Computed values

monoclinic AlGa2P3 (space group Cm); MACE-MPA-0 (machine-learned potential); E_f -0.49 eV per atom
hexagonal Ni2In (space group P63/mmc); r2SCAN meta-GGA (remark: doubtful); density of states within about 0.2 eV of the Fermi energy 0.616 states/eV per atom
monoclinic Ge2Bi2Te5 (space group Cm), [010] axis strained uniaxially by -1%; DFT (PBEsol); a-axis length 13.57 Å; unit-cell edge length b 6.037 Å; cell length c 9.570 Å; crystallographic density Dx 7.138 g/cm^3; average nearest-neighbor distance 2.872 Å; shortest bond length from Te to its first coordination sphere 2.743 Å [observed: unstrained Ge2Bi2Te5 (trigonal, P-3m1): density 7.17 g/cm³ (293 K, calculated from lattice parameters)]
monoclinic ordered W0.5Mo0.5O3 (space group P2_1/m), under biaxial strain of +2% in the (001) plane; rev-vdW-DF2; orientationally averaged effective hole mass (harmonic average) 1.874 m_e; strain-induced change in total energy 8.517 meV atom⁻¹; mean in-plane stress (negative in compression) 5.261 GPa
ZrAsBr, two-dimensional structure, +1% in-plane biaxial strain; HSE06 hybrid DFT (remark: doubtful); VBM depth below vacuum 6.81 eV
Li2TaNbO6 (space group R3); RPBE; mean atomic volume 11.2 A^3/atom
Mn2Co2N (space group P4/mmm), +2% biaxial strain in the (110) plane; r2SCAN meta-GGA; density of states within about 0.2 eV of the Fermi energy 0.568 states/eV per atom; spin polarization near the Fermi level -22.62 %; maximum atom-resolved spin moment 3.164 Bohr magnetons
OsFeSb3As (space group Pm), +3% uniaxial strain along [010]; LDA (VWN); density of states within about 0.2 eV of the Fermi energy 0.430 states/eV per atom
NbTiN2 (space group C2); DFT (PBEsol); mean atomic volume 9.9 A^3/atom
SnSTe, sheet; PW91+SOC; calculated band-gap energy 0.00 eV
Bi3AlO6 (space group R3); SevenNet-0 (machine-learned potential); mean atomic volume 14.4 A^3/atom
HgMg3S2Se2 (space group Pmm2); r2SCAN meta-GGA; calculated band-gap energy 1.84 eV